compound	space group	theory	formation enthalpy [eV/atom]
CuPt-ordered GaP₀.₅As₀.₅	-	WC	-0.35
Sc₄Al₃Ru	Im3̄m, cubic	optB86b-vdW	-0.51